transition-state theory on r2SCAN+rVV10 gives the reaction O-H* + Ru(tmm)(CO)3 → O-Ru(CO)3(tmm·H)* (Ru(tmm)(CO)3 = tricarbonyl(trimethylenemethane)ruthenium) at a full inhibitor layer of aniline (bound by aniline → C6H6N* + H*; 1.4 per nm²) on dried a-SiO₂ with strained, exposed Si sites and 1.4 free OH/nm² (1.45 nm² slab cell, gas phase at 10 Pa) (remark: not checked against measurements; a higher saddle may lie on the way; an unconfirmed saddle; one patch of a glass that a learned potential made; the product can fall back, so it assumes a further step that takes 1 s; the slab has a lower form; with estimated vibrations) a base-10 logarithm of the per-site net rate in s⁻¹ at 150 °C, assuming no competing reactions of -7.8, a base-10 logarithm of the per-site net rate in s⁻¹ at 250 °C, assuming no competing reactions of -8.7 and a base-10 logarithm of the per-site net rate in s⁻¹ at 350 °C, assuming no competing reactions of -9.5.
transition-state theory on ωB97M-V//r2SCAN+rVV10 predicts that the reaction O-[C4H12NSi]* + HfCp(NMe2)3 → O-Hf(C5H5)(NMe2)2* + [C4H12NSi]NMe2 (HfCp(NMe2)3 = (cyclopentadienyl)tris(dimethylamido)hafnium) at a full inhibitor layer of bis(dimethylamino)dimethylsilane (bound by SiMe2(NMe2)2 + H* → SiC4H12N* + C2H7N; 1.7 per nm²) on amorphous HfO₂ with 6.7 OH/nm² (1.19 nm² slab cell, gas phase at 10 Pa) (remark: not checked against measurements; a higher saddle may lie on the way; an unconfirmed saddle; one patch of a glass that a learned potential made; other bonds change too; with estimated vibrations) has a base-10 logarithm of the per-site net rate in s⁻¹ at 150 °C, assuming no competing reactions of -19.6, a base-10 logarithm of the per-site net rate in s⁻¹ at 250 °C, assuming no competing reactions of -17.2 and a base-10 logarithm of the per-site net rate in s⁻¹ at 350 °C, assuming no competing reactions of -15.6.
transition-state theory on r2SCAN+rVV10 predicts that the reaction [C5HF6O2]* + Ru(EtCp)2 → EtCp* + [C5HF6O2]Ru(EtCp)* (Ru(EtCp)2 = bis(ethylcyclopentadienyl)ruthenium) at a full inhibitor layer of hexafluoroacetylacetone (enol) (bound by Hhfac → C5HO2F6* + ½ H2; 2.8 per nm²) on bare (100) face of TiN (1.78 nm² slab cell, gas phase at 10 Pa) (remark: not checked against measurements; from a constrained structure, not a true saddle; its electronic state is in doubt; the final products' energy is unknown; with estimated vibrations) has a base-10 logarithm of the per-site net rate in s⁻¹ at 150 °C, assuming no competing reactions of -93.0, a base-10 logarithm of the per-site net rate in s⁻¹ at 250 °C, assuming no competing reactions of -75.4 and a base-10 logarithm of the per-site net rate in s⁻¹ at 350 °C, assuming no competing reactions of -63.4.
transition-state theory on rev-vdW-DF2//r2SCAN+rVV10 predicts that the reaction Hf(OiPr)4 → Hf(OiPr)3* + OiPr* (Hf(OiPr)4 = tetraisopropoxohafnium) at a full inhibitor layer of butanethiol (bound by BuSH → C4H9S* + ½ H2; 5.7 per nm²) on bare Ru(0001) surface (1.57 nm² slab cell, gas phase at 10 Pa) (remark: not checked against measurements; a surface atom is drawn up, over an unknown barrier; from a constrained structure, not a true saddle; its electronic state is in doubt; the final products' energy is unknown; with estimated vibrations) has a base-10 logarithm of the per-site net rate in s⁻¹ at 150 °C, assuming no competing reactions of -97.3, a base-10 logarithm of the per-site net rate in s⁻¹ at 250 °C, assuming no competing reactions of -79.8 and a base-10 logarithm of the per-site net rate in s⁻¹ at 350 °C, assuming no competing reactions of -67.8.
transition-state theory on ωB97M-V//r2SCAN+rVV10 predicts that the reaction [C4H7O2]* + MoO2Cl2 → Cl* + [C4H7O2]MoO2Cl at a full inhibitor layer of butanoic acid (bound by nPrCOOH + NH2* → C4H7O2* + NH3; 4.3 per nm²), less one molecule per cell, on amorphous Si3N4 with 4.3 NH2 and 4.3 NH per nm² (1.16 nm² cell, gas at 10 Pa) (remark: not checked against measurements; an unconfirmed saddle; its edge-sharing tetrahedra may be unusually reactive; one patch of a glass that a learned potential made; the slab has a lower form; with estimated vibrations) has a base-10 logarithm of the per-site net rate in s⁻¹ at 250 °C, assuming no competing reactions of -8.4, a base-10 logarithm of the per-site net rate in s⁻¹ at 400 °C, assuming no competing reactions of -6.7 and a base-10 logarithm of the per-site net rate in s⁻¹ at 550 °C, assuming no competing reactions of -5.6.
transition-state theory on optB88-vdW//r2SCAN+rVV10 gives the reaction HexSH → C6H13* + S* + H* (in which further bonds part too; HexSH = hexanethiol) on bare Mo(110) surface (1.12 nm² slab cell, gas phase at 10 Pa) (remark: r2SCAN+rVV10 missed its lab check on sticking probabilities; crowded by its periodic images; other bonds change too; with estimated vibrations) a base-10 logarithm of the per-site net rate in s⁻¹ at 150 °C, assuming no competing reactions of 3.0, a base-10 logarithm of the per-site net rate in s⁻¹ at 250 °C, assuming no competing reactions of 4.2, a base-10 logarithm of the per-site net rate in s⁻¹ at 350 °C, assuming no competing reactions of 4.3 and a base-10 logarithm of the per-site net rate in s⁻¹ at 450 °C, assuming no competing reactions of 4.3.
transition-state theory on optB88-vdW//r2SCAN+rVV10 predicts that the reaction Mo(CO)6 → Mo(CO)5* + CO* at a full inhibitor layer of bis(dimethylamino)dimethylsilane (bound by SiMe2(NMe2)2 → SiC4H12N* + C2H6N*; 1.3 per nm²), less one molecule per cell, on bare W(110) (1.48 nm² cell, gas at 10 Pa) (remark: not checked against measurements; an unconfirmed saddle; with estimated vibrations) has a base-10 logarithm of the per-site net rate in s⁻¹ at 150 °C, assuming no competing reactions of 4.1, a base-10 logarithm of the per-site net rate in s⁻¹ at 250 °C, assuming no competing reactions of 3.8 and a base-10 logarithm of the per-site net rate in s⁻¹ at 350 °C, assuming no competing reactions of 3.3.
transition-state theory on HSE06-D3(BJ)//r2SCAN+rVV10 predicts that the reaction Ru(EtCp)* + H2 → RuH(EtCp)* + H* (with that H on an atom that held the fragment) on amorphous Al₂O₃ substrate (OH density 7.2/nm²) after the Ru(EtCp)2 precursor chemisorbs on O-H* and loses one ligand as EtCpH to leave O-Ru(EtCp)* (1.11 nm² slab cell, gas phase at 10 Pa) (remark: not checked against measurements; one patch of a glass that a learned potential made; the adsorbed molecule has a nearly broken bond; the product can fall back, so it assumes a further step that takes 1 s; the slab has a lower form) has a base-10 logarithm of the per-site net rate in s⁻¹ at 150 °C, assuming no competing reactions of -12.5, a base-10 logarithm of the per-site net rate in s⁻¹ at 250 °C, assuming no competing reactions of -12.1, a base-10 logarithm of the per-site net rate in s⁻¹ at 350 °C, assuming no competing reactions of -11.9 and a base-10 logarithm of the per-site net rate in s⁻¹ at 450 °C, assuming no competing reactions of -11.7.